Formula & System & Theory & Remark & Rigid-band blue shift of the absorption edge of the undoped host at the same hole density [eV] & Rigid-band optical mass of the undoped host at the same hole density [mₑ] & Bare plasma frequency ω$_{p}$ of the pristine host under rigid-band p-type doping to the same carrier density [eV] \\
\hline
heavily doped GaAs (F-43m) with 3.12% substitution of Ga by Mn ([Mn] = 6.9×10²⁰ cm⁻³) & neutral dopant in a -43m configuration, repeated periodically, cell clamped at the dopant-free r2SCAN lattice, SO coupling ignored & TASK on r2SCAN geometries & the same calculation in HSE06 missed its lab check & 0.421 & 0.400 & 1.54 \\